First-principles data

Q: What does r2SCAN+U+rVV10 give for WOCl3 (C2)?
A: The D_calc is 4.01 g/cm³.

Task: estimate the GGA-PBE result for Rb₂LiAsO₄ (Cmc2₁).
Answer: D_calc 3.72 g/cm³, decomposition energy ΔE_d (compound minus competing phases) -28 meV atom⁻¹ and cohesive energy of the solid 4.09 eV per atom

Q: What does GGA-PBE give for NbSiAs (P4/nmm)?
A: The D_calc is 6.64 g/cm³, the decomposition energy ΔE_d (compound minus competing phases) is -54 meV atom⁻¹, the cohesive energy of the solid is 5.44 eV per atom and the D(E_F) is 0.20 per eV per atom.

Q: What does GGA-PBE give for Cu2Sb-type manganese aluminum germanide?
A: The D_calc is 5.73 g/cm³, the decomposition energy ΔE_d (compound minus competing phases) is -20 meV atom⁻¹, the cohesive energy of the solid is 3.88 eV per atom and the D(E_F) is 0.50 per eV per atom.
Experimentally, it has a density of 5.65 g/cm³ (tetragonal).